Calculated properties

Formula & System & Theory & Shortest C-Hf bond length between adsorbate and surface [Å] & Largest Δd(C-C) on adsorption [Å] \\
\hline
RuCp2 adsorbed on hydroxylated monoclinic HfO2(-111), with 2.3 terminal OH and 2.3 bridging OH per nm² & coverage 0.76 per nm², intact & r²SCAN+rVV10 & 2.86 & 0.013 \\